First-principles data

A Zn atom (bonded to 4 O; 3.72 Å from the defect) at interstitial H (charge -1; as a hydroxyl; nearest metals Zn at 2.4 Å, Zn at 2.4 Å, Zn at 2.7 Å, Zn at 2.7 Å and Zn at 3.0 Å) in amorphous indium-zinc oxide (1:5 In:Zn) was studied in LAK on r2SCAN geometries (remark: such values missed their lab check; a learned potential made the glass; it may ionize in a larger cell; metals trap two of the electrons, and in HSE06 such forms are almost never as stable as charge +1; includes a lasting rearrangement of the glass), where its ⁶⁷Zn quadrupole coupling constant (C_Q) equals -25.3 MHz.